Simulation summary

Compound	Space group	Theory	Mean atomic volume [Å³/atom]
α-ScO(OH)	Pnma	HSE	9.9
CoNiLiO<sub>4</sub>	Imma	r²SCAN	9.0
SnMg<sub>2</sub>GeN<sub>4</sub>	Pmn2<sub>1</sub>	r2SCAN+rVV10	12.7
Ir<sub>16</sub>Si<sub>15</sub>Sb	Cm	r²SCAN	14.5
ZnLi<sub>2</sub>GeO<sub>4</sub>	Pc	r2SCAN+rVV10	10.7
InPt<sub>5</sub>Ge	P4/mmm	r²SCAN	16.4
Fe<sub>4</sub>MnTi	P-3m1	r²SCAN	12.6
In2SbP	P-4m2	r2SCAN+rVV10	29.8
Au<sub>12</sub>Ca	I4/mmm	r²SCAN	19.2
OsK<sub>4</sub>O<sub>4</sub>	C2/m	r²SCAN	19.0
tetragonal Nb<sub>5</sub>Ge<sub>3</sub>	-	r²SCAN	16.7
Nb4VSi3	I4/mcm	r²SCAN	15.3